Computed values

At the HISS level, the fluorite PaO2(110) surface (5.7 Å thick film) shows a theoretical VBM–CBM gap of 0.00 eV.

At the hybrid DFT (HSE06) level, the cubic Ga6 La2 Ni1(111) surface (Fm-3m) (20.4 Å thick film) shows a theoretical VBM–CBM gap of 0.00 eV.

At the DFT (r2SCAN) level, the tetragonal Ba4 Ca5 Sr4(100) surface (I4/m) (14.8 Å thick film) shows a theoretical VBM–CBM gap of 0.00 eV.

At the HSE12s level, hexagonal Cu1 K1 Te1 (P6_3/mmc) shows a theoretical VBM–CBM gap of 1.73 eV.

At the DFT (r2SCAN) level, the tetragonal Ga1 Rh2 V1(110) surface (P4/mmm) (3.9 Å thick film) shows a theoretical VBM–CBM gap of 0.00 eV.

At the DFT (PBEsol) level, TaW (Fd-3m) shows a theoretical VBM–CBM gap of 0.00 eV.

According to DFT (PBEsol), the tetragonal Ge1 Pd2 Si1(110) surface (P4mm) (9.6 Å thick film) has a theoretical VBM–CBM gap of 0.00 eV.

According to DFT (PBEsol), the orthorhombic Gd1 O3 Ti1(001) surface (Pnma) (10.7 Å thick film) has a theoretical VBM–CBM gap of 0.00 eV.